Relaxed structures from a DFT study of these cases:
- an O vacancy with added Cl near the interface of amorphous HfO2 on amorphous SiO2
- an O vacancy near the interface of amorphous HfO2 on amorphous SiO2

They can include metastable forms and reference structures, such as a clean host or a free molecule. Learned potentials proposed many of the starting structures, and made any amorphous part.

A periodic cell (ClHf40O149Si35, charge +1), relaxed in r2SCAN:
225
Lattice="11 0 0 0 11 0 0 0 24.3671" pbc="T T T"
O 7.072 3.663 0.089
Si 8.042 2.352 0.18
Hf 8.077 7.332 0.16
Hf 3.361 10.741 0.212
O 1.233 3.257 0.573
O 0.872 8.719 0.622
O 7.082 1.226 0.908
Hf 4.382 7.587 0.868
O 9.346 2.764 1.101
Hf 10.629 4.582 1.148
O 6.292 8.015 1.204
O 1.701 0.245 1.313
O 9.096 8.701 1.403
Hf 7.305 10.066 1.428
Hf 10.869 10.397 1.426
O 8.747 5.812 1.517
O 3.533 9.281 1.841
O 4.051 0.882 1.857
O 9.03 0.105 2.065
Hf 2.295 2.099 2.055
O 0.666 5.846 2.285
O 3.484 6.696 2.446
O 4.192 3.376 2.497
Hf 5.69 1.955 2.668
O 0.178 1.371 2.933
O 5.919 10.782 2.907
O 7.419 2.989 2.986
O 0.239 9.105 3.032
Hf 9.265 1.857 3.126
Hf 7.935 4.955 3.22
Hf 1.673 7.595 3.192
O 9.843 4.077 3.257
O 7.56 9.04 3.255
O 1.553 3.442 3.409
Hf 9.397 8.246 3.414
Hf 3.767 10.446 3.477
O 6.013 5.49 3.635
Hf 4.038 5.081 3.653
O 2.601 1.013 3.909
Hf 0.405 4.959 4.337
O 8.405 6.628 4.364
O 10.954 7.062 4.426
O 2.82 8.741 4.398
O 8.176 0.529 4.478
O 5.392 1.718 4.597
O 2.222 5.969 4.557
Hf 6.752 10.019 4.731
Hf 1.203 1.98 4.998
O 4.791 10.151 5.15
O 10.02 2.258 5.236
O 3.911 3.9 5.309
O 9.353 9.092 5.315
O 6.199 8.127 5.413
O 7.619 4.374 5.468
O 4.496 6.277 5.581
O 0.406 0.138 5.684
Hf 6.552 6.188 5.717
O 1.297 3.878 5.825
O 10.157 5.214 6.043
Hf 9.373 0.344 6.079
Hf 4.16 8.368 6.087
Hf 9.858 7.221 6.223
Hf 4.538 2.243 6.314
O 2.54 1.715 6.586
Hf 9.007 3.548 6.612
Hf 2.78 5.182 6.575
O 8.215 1.722 7.083
O 8.063 6.772 7.062
O 2.887 9.731 7.055
O 0.452 8.07 7.155
Cl 7.487 9.981 7.239
Hf 0.971 10.066 7.258
O 4.997 0.578 7.469
O 3.15 7.044 7.457
O 5.901 2.983 7.675
O 5.043 8.831 7.878
O 10.131 10.777 7.899
O 3.426 3.782 7.955
O 1.232 5.514 7.987
O 0.072 2.922 8.079
O 5.821 5.822 8.094
Hf 6.676 1.171 8.484
Hf 1.969 2.27 8.525
O 8.788 4.211 8.513
O 1.72 0.248 8.716
Hf 1.633 7.386 8.818
Hf 3.831 10.477 8.836
Hf 7.772 6.102 8.989
Hf 10.857 4.6 9.204
O 9.796 6.485 9.214
Hf 5.083 4.093 9.306
Hf 4.847 7.46 9.287
O 3.663 1.568 9.488
O 3.092 8.595 9.561
O 0.342 8.955 9.59
O 8.457 1.221 9.729
O 5.952 10.599 9.743
O 6.895 7.698 9.773
O 3.752 5.856 9.931
Hf 9.992 10.797 9.866
O 6.087 2.339 10.127
O 6.878 4.742 10.248
O 1.468 3.577 10.27
O 1.037 6.273 10.498
Hf 8.035 3.06 10.641
O 8.96 9.251 10.667
O 0.059 0.96 10.934
O 9.924 3.769 10.912
Hf 10.357 7.662 10.886
O 4.059 3.725 11.124
Hf 6.929 9.41 11.058
O 5.006 8.372 11.229
O 3.724 10.659 11.264
Hf 4.227 1.709 11.454
Hf 2.606 5.109 11.486
Hf 0.342 2.648 11.872
O 8.918 6.619 11.874
Si 4.081 9.36 12.152
O 7.507 10.917 12.191
O 2.404 1.94 12.367
O 7.953 2.489 12.477
O 0.313 7.93 12.555
O 5.539 1.56 12.889
O 1.037 4.369 12.971
O 3.452 5.962 13.044
O 7.206 8.196 12.957
O 2.896 8.707 13.026
Si 7.111 1.215 13.057
Si 8.35 7.051 13.306
O 5.23 9.773 13.28
O 0.308 1.9 13.723
Si 1.843 1.447 13.849
O 1.97 10.878 13.989
Si 0.023 7.646 14.111
Si 6.127 8.711 14.122
O 7.676 5.864 14.161
O 9.643 4.197 14.25
O 9.413 7.81 14.275
Si 0.234 4.606 14.418
Si 4.299 6.083 14.407
O 5.312 7.372 14.434
Si 2.276 9.369 14.384
O 7.51 0.965 14.601
O 5.058 4.658 14.617
O 0.422 6.187 14.636
O 2.776 2.185 14.913
O 0.924 8.694 14.934
Si 8.395 4.777 15.141
O 7.014 9.438 15.258
O 3.376 9.331 15.564
O 7.217 3.822 15.746
O 0.705 3.904 15.791
O 3.457 6.315 15.789
Si 7.678 10.874 15.757
Si 5.601 3.933 15.973
O 4.94 2.475 16.265
O 9.22 10.876 16.285
Si 3.391 2.026 16.399
O 9.134 5.473 16.397
O 0.303 1.46 16.835
O 3.094 0.539 16.928
O 6.838 0.307 17.057
Si 0.889 2.977 17.101
Si 3.36 9.965 17.053
O 5.075 4.835 17.234
Si 4.211 6.221 17.231
O 2.49 2.96 17.372
Si 10.024 0.665 17.466
O 5.336 7.365 17.453
O 4.782 9.85 17.72
Si 8.956 5.738 17.974
O 2.375 9.103 17.997
O 9.15 1.817 18.235
O 7.665 6.61 18.217
Si 6.176 10.406 18.2
O 0.149 3.504 18.446
O 3.115 6.506 18.388
O 10.241 6.539 18.517
Si 6.465 7.555 18.596
O 7.026 9.075 18.564
O 10.426 10.612 18.636
O 8.703 4.356 18.764
Si 9.685 3.121 19.051
Si 2.613 7.906 19.075
O 5.975 0.31 19.503
O 1.23 7.635 19.797
Si 10.691 7.233 19.897
O 5.927 7.131 20.068
Si 9.903 10.204 20.12
O 3.667 8.398 20.223
O 9.863 8.592 20.227
O 8.429 10.787 20.416
Si 7.029 0.532 20.686
O 9.694 2.881 20.668
O 7.217 2.116 20.835
O 10.502 6.161 21.108
Si 4.745 7.549 21.091
O 10.892 10.861 21.231
Si 8.394 2.868 21.638
O 3.966 6.261 21.687
O 7.85 4.335 22.034
O 6.354 10.956 22.027
O 5.44 8.464 22.264
O 1.001 1.853 22.616
Si 0.43 0.318 22.672
O 5.23 4.206 22.678
Si 10.683 6.558 22.668
O 1.05 7.487 22.669
O 2.615 4.095 22.767
Si 3.901 5.125 22.858
O 8.611 2.054 23.045
Si 6.176 9.709 22.997
O 1.738 10.274 22.989
Si 6.714 4.613 23.167
O 9.442 7.431 23.153
Si 1.992 2.792 23.509
O 6.788 6.139 23.609
Si 1.618 8.666 23.578
O 10.782 5.304 23.706
O 3.224 8.609 23.833
O 7.556 9.326 23.768
O 10.47 0.032 23.919
O 3.119 1.792 24.12
O 3.942 5.907 24.265
O 5.32 10.249 24.288

A periodic cell (ClHf40O149Si35, charge +2, net moment 1 μB), relaxed in r2SCAN:
225
Lattice="11 0 0 0 11 0 0 0 24.3671" pbc="T T T"
O 7.045 3.654 0.094
Hf 8.046 7.321 0.133
Si 8.013 2.343 0.173
Hf 3.335 10.724 0.206
O 1.201 3.248 0.572
O 0.864 8.685 0.643
O 7.056 1.216 0.914
Hf 4.356 7.564 0.86
O 9.317 2.758 1.102
Hf 10.605 4.574 1.133
O 6.262 8.007 1.189
O 1.678 0.217 1.322
O 9.069 8.693 1.381
Hf 7.27 10.051 1.403
Hf 10.84 10.376 1.418
O 8.73 5.824 1.528
O 4.021 0.868 1.86
O 3.497 9.258 1.852
Hf 2.261 2.081 2.041
O 9.002 0.086 2.061
O 0.656 5.833 2.28
O 4.168 3.358 2.496
O 3.458 6.682 2.452
Hf 5.661 1.942 2.672
O 0.151 1.349 2.929
O 5.868 10.755 2.903
O 7.391 2.97 2.996
O 0.193 9.085 3.034
Hf 9.234 1.84 3.106
Hf 7.918 4.934 3.211
Hf 1.624 7.573 3.156
O 7.511 9.011 3.227
O 9.822 4.068 3.253
O 1.526 3.421 3.411
Hf 9.345 8.209 3.375
Hf 3.734 10.44 3.464
Hf 4.014 5.063 3.641
O 5.992 5.452 3.64
O 2.568 0.994 3.911
Hf 0.389 4.936 4.336
O 8.351 6.613 4.363
O 10.906 7.039 4.398
O 2.773 8.719 4.423
O 8.111 0.499 4.46
O 5.347 1.687 4.604
O 2.191 5.954 4.564
Hf 6.698 9.995 4.693
Hf 1.168 1.948 4.989
O 10.001 2.214 5.21
O 4.727 10.146 5.175
O 3.887 3.868 5.307
O 9.275 9.082 5.279
O 6.11 8.1 5.378
O 7.631 4.358 5.484
O 4.468 6.252 5.555
O 0.382 0.103 5.718
Hf 6.544 6.158 5.7
O 1.289 3.843 5.83
Hf 9.356 0.258 6.012
O 10.15 5.208 6.048
Hf 4.088 8.336 6.015
Hf 9.85 7.218 6.203
Hf 4.493 2.214 6.323
O 2.487 1.652 6.621
Hf 9.035 3.512 6.618
Hf 2.776 5.153 6.558
O 8.047 6.78 7.046
O 8.232 1.649 7.053
O 0.483 8.014 7.103
O 2.848 9.739 7.295
Cl 7.286 9.859 7.255
Hf 0.896 10.039 7.324
O 3.2 7.037 7.441
O 4.992 0.585 7.529
O 5.916 2.974 7.629
O 9.863 10.405 7.774
O 3.433 3.735 7.948
O 5.096 8.812 7.862
O 10.968 3.011 8.012
O 1.268 5.5 8
O 5.831 5.819 8.091
Hf 6.72 1.186 8.439
Hf 1.846 2.292 8.493
O 8.752 4.22 8.506
O 0.97 0.473 8.744
Hf 1.696 7.376 8.783
Hf 7.807 6.087 8.961
Hf 4.02 10.434 8.972
Hf 10.826 4.633 9.212
O 9.817 6.511 9.194
Hf 5.093 4.092 9.264
Hf 4.921 7.389 9.379
O 3.399 1.356 9.489
O 0.478 8.949 9.512
O 3.237 8.546 9.579
O 8.481 1.27 9.683
O 6.009 10.554 9.72
O 6.95 7.699 9.755
Hf 10.087 10.916 9.764
O 3.797 5.839 9.938
O 6.02 2.305 10.076
O 6.861 4.741 10.242
O 1.389 3.553 10.252
O 1.082 6.29 10.484
O 9.074 9.341 10.605
Hf 8.001 3.065 10.66
O 9.871 3.798 10.92
Hf 10.421 7.724 10.851
O 3.996 3.677 11.028
Hf 7.062 9.401 11.058
O 10.867 0.942 11.183
O 5.111 8.356 11.284
O 3.816 10.609 11.272
Hf 4.16 1.696 11.441
Hf 2.586 5.092 11.496
O 8.948 6.7 11.811
Hf 0.281 2.671 11.931
Si 4.168 9.333 12.208
O 7.439 10.956 12.165
O 2.363 1.938 12.356
O 7.866 2.516 12.495
O 0.347 7.94 12.535
O 5.462 1.57 12.878
O 1.079 4.392 12.974
O 3.506 5.95 12.999
O 7.263 8.239 12.958
O 2.933 8.704 13.027
Si 7.036 1.23 13.07
Si 8.395 7.065 13.272
O 5.252 9.778 13.366
O 0.327 1.964 13.798
Si 1.849 1.462 13.87
O 1.984 10.889 13.964
O 7.72 5.851 14.083
Si 0.061 7.654 14.098
O 9.691 4.209 14.23
Si 6.179 8.705 14.154
O 9.453 7.799 14.256
Si 0.279 4.619 14.438
Si 4.341 6.072 14.379
O 5.377 7.346 14.409
Si 2.3 9.385 14.377
O 7.446 0.946 14.599
O 5.082 4.639 14.585
O 0.475 6.202 14.627
O 2.819 2.192 14.902
O 0.943 8.715 14.917
Si 8.423 4.786 15.105
O 7.074 9.414 15.291
O 3.39 9.34 15.558
O 7.246 3.831 15.708
O 3.486 6.32 15.745
O 0.735 3.934 15.82
Si 7.698 10.877 15.768
Si 5.629 3.931 15.951
O 9.252 10.927 16.249
O 4.977 2.471 16.256
Si 3.425 2.032 16.397
O 9.141 5.502 16.359
O 0.339 1.475 16.846
O 3.11 0.547 16.92
Si 3.373 9.973 17.048
O 6.88 0.295 17.084
Si 0.926 2.99 17.122
O 5.093 4.842 17.199
Si 4.218 6.222 17.203
O 2.53 2.972 17.369
Si 10.047 0.684 17.458
O 5.334 7.368 17.453
O 4.803 9.852 17.693
Si 8.965 5.749 17.943
O 2.385 9.109 17.986
O 9.177 1.833 18.232
O 7.663 6.603 18.193
Si 6.186 10.395 18.21
O 3.102 6.5 18.342
O 0.185 3.509 18.47
O 10.247 6.554 18.488
Si 6.465 7.538 18.599
O 7.021 9.06 18.593
O 10.42 10.61 18.62
O 8.729 4.364 18.73
Si 2.613 7.897 19.049
Si 9.707 3.135 19.051
O 5.961 0.302 19.506
O 1.234 7.629 19.783
Si 10.693 7.234 19.875
O 5.928 7.093 20.068
Si 9.895 10.2 20.103
O 3.675 8.374 20.196
O 9.862 8.589 20.212
O 8.422 10.786 20.407
Si 7.022 0.53 20.681
O 9.686 2.901 20.67
O 7.21 2.114 20.828
O 10.495 6.156 21.085
Si 4.74 7.526 21.076
O 10.881 10.851 21.224
Si 8.381 2.87 21.632
O 3.951 6.249 21.688
O 7.827 4.331 22.039
O 6.348 10.957 22.027
O 5.42 8.456 22.251
O 0.975 1.836 22.62
Si 10.657 6.545 22.646
Si 0.406 0.301 22.667
O 5.201 4.184 22.68
O 1.022 7.476 22.672
O 2.587 4.082 22.765
Si 3.875 5.11 22.852
O 8.593 2.051 23.043
Si 6.151 9.702 22.981
O 1.712 10.256 23.004
O 9.41 7.412 23.13
Si 6.684 4.597 23.165
Si 1.963 2.781 23.504
O 6.748 6.123 23.614
Si 1.596 8.645 23.585
O 10.751 5.295 23.696
O 3.204 8.595 23.836
O 7.529 9.315 23.759
O 10.446 0.009 23.915
O 3.082 1.781 24.137
O 3.909 5.886 24.266
O 5.297 10.242 24.281

A periodic cell (ClHf40O149Si35, net moment 1 μB), relaxed in r2SCAN:
225
Lattice="11 0 0 0 11 0 0 0 24.3671" pbc="T T T"
O 7.048 3.681 0.068
Hf 8.054 7.335 0.148
Si 8.006 2.363 0.173
Hf 3.333 10.753 0.212
O 1.213 3.261 0.561
O 0.819 8.741 0.577
O 7.039 1.238 0.891
Hf 4.342 7.592 0.88
O 9.312 2.78 1.085
Hf 10.602 4.596 1.15
O 6.256 8.006 1.174
O 1.669 0.252 1.274
O 9.072 8.721 1.363
Hf 7.275 10.079 1.408
Hf 10.831 10.411 1.405
O 8.727 5.838 1.52
O 4.009 0.885 1.86
O 3.48 9.278 1.862
O 8.991 0.12 2.03
Hf 2.246 2.095 2.057
O 0.655 5.851 2.274
O 4.16 3.378 2.502
O 3.464 6.7 2.462
Hf 5.651 1.961 2.691
O 0.149 1.364 2.869
O 5.872 10.774 2.89
O 7.391 2.985 2.983
O 0.216 9.107 2.995
Hf 9.238 1.863 3.115
O 9.826 4.087 3.234
Hf 7.913 4.957 3.247
Hf 1.658 7.61 3.212
O 7.529 9.03 3.209
O 1.514 3.435 3.406
Hf 9.367 8.227 3.37
Hf 3.733 10.452 3.493
Hf 4.017 5.077 3.679
O 5.991 5.471 3.651
O 2.549 1.001 3.902
Hf 0.387 4.97 4.332
O 8.387 6.636 4.343
O 8.14 0.522 4.436
O 10.941 7.077 4.398
O 2.765 8.765 4.45
O 5.336 1.703 4.603
O 2.199 5.97 4.564
Hf 6.711 10.003 4.693
Hf 1.168 1.982 5.003
O 10.014 2.26 5.179
O 9.312 9.083 5.244
O 4.749 10.158 5.174
O 3.863 3.875 5.308
O 6.142 8.105 5.366
O 7.658 4.395 5.462
O 4.473 6.262 5.587
O 0.359 0.135 5.651
O 1.273 3.878 5.821
Hf 6.536 6.176 5.752
Hf 9.327 0.3 6.048
O 10.164 5.262 6.026
Hf 4.14 8.367 6.122
Hf 9.858 7.271 6.205
Hf 4.488 2.216 6.359
O 2.457 1.661 6.614
Hf 9.077 3.553 6.619
Hf 2.759 5.162 6.588
O 8.065 6.819 7.048
O 8.294 1.733 7.067
O 0.481 8.054 7.119
Cl 7.346 10.038 7.119
Hf 0.923 10.081 7.228
O 2.868 9.774 7.27
O 3.126 7.048 7.42
O 4.97 0.625 7.546
O 5.873 3.022 7.616
O 9.932 10.381 7.754
O 3.402 3.725 7.949
O 5.083 8.748 7.886
O 10.971 3.021 7.996
O 1.246 5.511 8.008
O 5.838 5.836 8.041
Hf 6.769 1.24 8.489
Hf 1.843 2.269 8.522
O 8.791 4.268 8.488
O 0.998 0.444 8.701
Hf 1.676 7.402 8.81
Hf 4.046 10.406 8.936
Hf 7.785 6.09 8.951
Hf 10.824 4.641 9.22
O 9.796 6.516 9.227
Hf 5.084 4.074 9.277
Hf 4.897 7.415 9.352
O 3.365 1.331 9.5
O 3.178 8.536 9.625
O 0.441 8.925 9.585
O 8.507 1.064 9.721
O 6.028 10.525 9.691
O 6.94 7.662 9.793
Hf 10.15 10.81 9.753
O 3.774 5.826 9.91
O 5.874 2.254 10.148
O 6.843 4.718 10.191
O 1.39 3.548 10.254
Hf 7.996 3.004 10.492
O 1.057 6.265 10.492
O 9.076 9.287 10.656
O 9.872 3.758 10.882
Hf 10.396 7.679 10.887
Hf 7.06 9.403 11.012
O 10.938 0.908 11.138
O 3.966 3.687 11.052
O 5.104 8.367 11.288
O 3.828 10.619 11.281
Hf 4.182 1.691 11.431
Hf 2.575 5.088 11.476
Hf 0.257 2.643 11.893
O 8.945 6.645 11.874
Si 4.153 9.337 12.202
O 7.36 10.887 12.223
O 2.348 1.937 12.358
O 7.859 2.448 12.381
O 0.349 7.892 12.568
O 5.436 1.572 12.926
Si 7.019 1.234 13.04
O 1.04 4.384 12.968
O 3.48 5.954 13.007
O 7.24 8.218 12.969
O 2.901 8.716 13.015
Si 8.372 7.059 13.305
O 5.191 9.763 13.409
Si 1.818 1.461 13.848
O 0.296 1.964 13.789
O 1.928 10.886 13.995
O 7.691 5.865 14.147
Si 0.043 7.625 14.12
Si 6.156 8.704 14.143
O 9.65 4.189 14.249
O 9.435 7.8 14.287
Si 0.245 4.591 14.421
Si 4.319 6.076 14.375
O 5.359 7.342 14.434
Si 2.271 9.38 14.367
O 7.459 0.982 14.585
O 5.058 4.641 14.596
O 0.43 6.171 14.664
O 2.78 2.18 14.908
O 0.937 8.683 14.937
Si 8.399 4.775 15.125
O 7.05 9.428 15.281
O 3.362 9.34 15.556
O 7.22 3.824 15.736
Si 7.672 10.895 15.736
O 0.705 3.912 15.813
O 3.465 6.316 15.752
Si 5.602 3.928 15.954
O 4.946 2.472 16.264
O 9.221 10.921 16.251
Si 3.395 2.027 16.39
O 9.127 5.471 16.39
O 3.098 0.547 16.937
O 0.316 1.461 16.853
Si 3.355 9.971 17.039
O 6.848 0.31 17.058
Si 0.9 2.979 17.111
O 5.071 4.838 17.211
Si 4.207 6.223 17.198
O 2.502 2.963 17.373
O 5.329 7.364 17.442
Si 10.018 0.677 17.451
O 4.784 9.843 17.695
Si 8.949 5.739 17.964
O 2.367 9.115 17.988
O 9.151 1.829 18.23
O 7.651 6.598 18.213
Si 6.173 10.399 18.184
O 3.102 6.51 18.349
O 0.161 3.502 18.463
O 10.228 6.551 18.506
Si 6.454 7.549 18.588
O 7.019 9.068 18.56
O 10.392 10.605 18.615
O 8.711 4.36 18.764
Si 2.603 7.905 19.049
Si 9.69 3.124 19.053
O 5.958 0.296 19.491
O 1.224 7.625 19.776
Si 10.683 7.235 19.889
O 5.912 7.124 20.06
Si 9.886 10.208 20.108
O 3.657 8.394 20.197
O 9.863 8.597 20.223
O 8.407 10.775 20.414
Si 7.007 0.526 20.676
O 9.681 2.878 20.669
O 7.203 2.11 20.81
O 10.489 6.163 21.098
Si 4.727 7.55 21.077
O 10.877 10.883 21.204
Si 8.371 2.864 21.627
O 3.941 6.268 21.676
O 7.823 4.333 22.005
O 6.323 10.965 22.018
O 5.41 8.478 22.242
O 0.986 1.867 22.596
O 1.033 7.496 22.645
Si 0.415 0.331 22.651
O 5.207 4.216 22.659
Si 10.665 6.566 22.66
O 2.595 4.106 22.76
Si 3.879 5.135 22.851
O 8.573 2.055 23.035
Si 6.145 9.715 22.988
O 1.722 10.284 22.956
Si 6.694 4.622 23.143
O 9.418 7.436 23.134
Si 1.975 2.798 23.501
O 6.776 6.152 23.564
Si 1.591 8.682 23.554
O 10.763 5.317 23.7
O 7.527 9.331 23.748
O 3.194 8.621 23.836
O 10.447 0.05 23.888
O 3.107 1.792 24.092
O 3.923 5.917 24.257
O 5.293 10.251 24.283

A periodic cell (ClHf40O149Si35, net moment 1 μB), relaxed in r2SCAN:
225
Lattice="11 0 0 0 11 0 0 0 24.3671" pbc="T T T"
O 7.058 3.643 0.06
Hf 8.037 7.32 0.127
Si 8.039 2.34 0.163
Hf 3.285 10.715 0.267
O 0.796 8.63 0.465
O 1.198 3.273 0.574
O 7.097 1.195 0.891
Hf 4.329 7.564 0.922
O 9.338 2.77 1.069
Hf 10.597 4.621 1.147
O 6.247 7.996 1.185
O 1.564 0.229 1.306
Hf 10.809 10.227 1.252
O 9.077 8.697 1.359
Hf 7.321 10.071 1.426
O 8.707 5.808 1.458
O 3.979 0.835 1.881
O 3.426 9.248 1.885
O 9.119 0.118 2.036
Hf 2.268 2.113 2.076
O 0.641 5.876 2.283
O 4.267 3.316 2.409
O 3.446 6.666 2.496
Hf 5.693 1.906 2.674
O 5.87 10.743 2.866
O 0.268 1.736 2.978
O 7.423 2.944 2.964
O 0.239 9.051 2.951
Hf 9.293 1.896 3.107
O 9.821 4.113 3.21
Hf 7.888 4.933 3.182
O 7.569 9.056 3.22
Hf 1.666 7.563 3.277
O 1.919 3.674 3.391
Hf 9.392 8.225 3.412
Hf 3.678 10.454 3.527
Hf 3.903 4.938 3.619
O 5.943 5.413 3.601
O 2.544 1.026 3.921
Hf 0.448 4.919 4.334
O 8.332 6.62 4.284
O 8.144 0.512 4.41
O 10.904 7.062 4.452
O 2.745 8.783 4.499
O 5.36 1.685 4.601
O 2.223 6.009 4.645
Hf 6.697 10.036 4.678
Hf 1.118 2.097 4.972
O 9.918 2.232 5.229
O 4.735 10.183 5.183
O 6.151 8.151 5.334
O 9.332 9.064 5.281
O 3.989 3.926 5.362
O 7.618 4.377 5.42
O 0.346 0.188 5.641
Hf 6.53 6.201 5.601
O 4.503 6.325 5.641
O 1.397 3.907 5.907
Hf 9.31 0.321 6.039
O 10.162 5.215 6.069
Hf 4.152 8.384 6.131
Hf 9.871 7.231 6.244
Hf 4.501 2.218 6.342
O 2.514 1.668 6.625
Hf 9.006 3.569 6.584
Hf 2.813 5.209 6.613
O 8.022 6.755 7.016
O 8.218 1.719 7.078
O 0.467 8.097 7.15
Cl 7.365 10.001 7.132
Hf 0.924 10.132 7.196
O 2.863 9.789 7.285
O 4.998 0.592 7.529
O 3.142 7.092 7.479
O 5.913 2.982 7.662
O 9.949 10.463 7.771
O 5.083 8.778 7.911
O 10.993 3.009 8.031
O 3.443 3.757 7.989
O 1.253 5.547 8.039
O 5.787 5.81 8.169
Hf 6.725 1.184 8.447
Hf 1.875 2.293 8.469
O 8.758 4.226 8.502
O 1.061 0.443 8.728
Hf 1.658 7.441 8.823
Hf 7.765 6.072 8.943
Hf 4.008 10.399 8.941
Hf 10.825 4.643 9.196
O 9.78 6.523 9.203
Hf 5.092 4.099 9.294
Hf 4.888 7.423 9.357
O 3.433 1.371 9.489
O 0.413 8.97 9.627
O 8.483 1.23 9.694
O 3.163 8.566 9.656
O 6.026 10.547 9.708
O 6.941 7.668 9.795
Hf 10.168 10.83 9.751
O 3.756 5.852 9.957
O 6.018 2.291 10.108
O 1.405 3.581 10.267
O 6.889 4.707 10.255
O 1.038 6.304 10.515
Hf 8.025 3.024 10.646
O 9.049 9.325 10.63
O 9.878 3.795 10.922
Hf 10.374 7.691 10.885
Hf 7.046 9.401 11.025
O 10.89 0.95 11.145
O 3.999 3.691 11.067
O 5.099 8.374 11.295
O 3.816 10.628 11.288
Hf 4.179 1.701 11.418
Hf 2.576 5.11 11.47
Hf 0.299 2.673 11.889
O 8.929 6.664 11.882
Si 4.142 9.341 12.204
O 7.394 10.915 12.216
O 2.371 1.924 12.356
O 7.877 2.483 12.493
O 0.302 7.946 12.576
O 5.451 1.583 12.899
O 1.051 4.396 12.979
O 3.477 5.954 13.019
O 7.229 8.228 12.983
O 2.896 8.711 13.018
Si 7.018 1.223 13.072
Si 8.359 7.066 13.316
O 5.191 9.771 13.407
Si 1.83 1.454 13.849
O 0.318 1.978 13.78
O 1.916 10.879 13.985
O 7.683 5.856 14.139
Si 0.02 7.645 14.127
O 9.655 4.19 14.246
Si 6.141 8.705 14.157
O 9.413 7.803 14.312
Si 0.248 4.604 14.423
Si 4.314 6.069 14.385
O 5.348 7.342 14.447
Si 2.262 9.376 14.369
O 7.41 0.964 14.62
O 5.059 4.635 14.601
O 0.419 6.187 14.653
O 2.801 2.159 14.907
O 0.928 8.687 14.95
Si 8.398 4.769 15.118
O 7.037 9.419 15.301
O 3.36 9.342 15.55
O 7.223 3.812 15.728
O 0.719 3.926 15.811
O 3.459 6.3 15.762
Si 7.68 10.875 15.757
Si 5.606 3.916 15.955
O 9.247 10.925 16.205
O 4.959 2.455 16.266
Si 3.407 2.012 16.395
O 9.123 5.467 16.381
O 0.334 1.466 16.83
O 3.099 0.537 16.952
Si 3.372 9.96 17.038
O 6.917 0.28 17.115
Si 0.914 2.983 17.103
O 5.075 4.822 17.213
Si 4.196 6.198 17.21
Si 10.035 0.674 17.42
O 2.517 2.963 17.363
O 5.301 7.352 17.471
O 4.818 9.847 17.652
Si 8.938 5.727 17.954
O 2.402 9.091 17.99
O 9.175 1.821 18.21
O 7.619 6.555 18.2
Si 6.192 10.369 18.211
O 3.085 6.469 18.358
O 0.177 3.498 18.458
O 10.205 6.561 18.484
Si 6.437 7.51 18.611
O 7.01 9.025 18.6
O 10.394 10.581 18.567
O 8.722 4.345 18.752
Si 9.706 3.114 19.043
Si 2.605 7.874 19.05
O 5.956 0.258 19.518
O 1.209 7.612 19.75
Si 10.667 7.23 19.871
O 5.905 7.07 20.079
Si 9.905 10.206 20.071
O 3.655 8.354 20.204
O 9.861 8.599 20.208
O 8.435 10.787 20.398
Si 7.025 0.514 20.683
O 9.694 2.866 20.657
O 7.215 2.101 20.796
O 10.449 6.154 21.071
Si 4.729 7.524 21.098
O 10.94 10.885 21.125
Si 8.384 2.85 21.616
O 3.941 6.254 21.718
O 7.828 4.314 22
O 6.364 10.966 22.038
O 5.421 8.482 22.229
O 1.049 7.464 22.546
Si 0.439 0.299 22.597
O 0.993 1.84 22.606
Si 10.661 6.556 22.633
O 5.209 4.187 22.666
O 2.603 4.076 22.783
Si 3.885 5.107 22.882
O 1.744 10.25 22.928
O 8.594 2.037 23.021
Si 6.125 9.72 23.003
Si 6.698 4.592 23.141
O 9.426 7.436 23.131
Si 1.959 2.783 23.532
Si 1.624 8.626 23.473
O 6.774 6.126 23.551
O 10.78 5.317 23.677
O 3.204 8.57 23.839
O 7.504 9.329 23.773
O 10.423 10.961 23.778
O 3.067 1.771 24.158
O 3.94 5.882 24.294
O 5.241 10.261 24.264
